Computed values

| compound | space group | system | functional | remark | result |
|---|---|---|---|---|---|
| scheelite-type KTcO4 | I41/a | -1.6% biaxial strain in the (001) plane | PBEsol | - | E(ε) − E(0) 1.468 meV per atom; average in-plane normal stress (+ tensile, − compressive) -0.686 GPa |
| orthorhombic ordered Zr₀.₅Ti₂.₅S₄ | Cmmm | uniaxially strained by +1.5% along [001] | r2SCAN | doubtful | E(ε) − E(0) 1.552 meV per atom |
| A15 Mo3Pt | Pm-3n | +2% biaxial strain in the (001) plane | MEAM (force field) | - | E(ε) − E(0) 23.10 meV per atom; average in-plane normal stress (+ tensile, − compressive) 11.51 GPa |
| orthorhombic PdSn₄ | Ccce | uniaxially strained by +3% along [100] | PET-MAD-S 1.6 (machine-learned potential) | - | E(ε) − E(0) 3.758 meV per atom; axial stress under uniaxial loading (tensile positive) 1.681 GPa |
| rhombohedral ordered Mg₀.₅Zn₀.₅Se | R3m | +2.4% biaxial strain parallel to (101̄0) | PET-MAD-S 1.6+D3(BJ) (machine-learned potential) | - | E(ε) − E(0) 7.968 meV per atom; average in-plane normal stress (+ tensile, − compressive) 2.195 GPa |
| monoclinic PdPt₄ | C2/m | uniaxially strained by +0.5% along [010] | SevenNet-l3i5 (machine-learned potential) | - | E(ε) − E(0) 0.195 meV per atom; axial stress under uniaxial loading (tensile positive) 0.792 GPa |
| trigonal ordered Sn₀.₃₇₅Ge₀.₃₁₂₅Si₀.₃₁₂₅ | P3m1 | +1% biaxial strain parallel to (0001) | r2SCAN | - | E(ε) − E(0) 2.304 meV per atom; average in-plane normal stress (+ tensile, − compressive) 1.490 GPa |
| KNaPuCl6 | Cm | +3% biaxial strain in the (001) plane | MACE-MPA-0 (machine-learned potential) | - | E(ε) − E(0) 1.950 meV per atom; average in-plane normal stress (+ tensile, − compressive) 0.305 GPa |